DFT results

1. Cu2NiBa [R3m], under biaxial strain of -2% in the (0001) plane: hybrid DFT (HSE06) calculated band gap 0.00 eV